{"formula": "CsMg4SbBi2", "sg": "P4/mmm, no. 123", "xc": "r²SCAN+D3(BJ)-ATM", "ΔEf [eV atom⁻¹]": -0.55}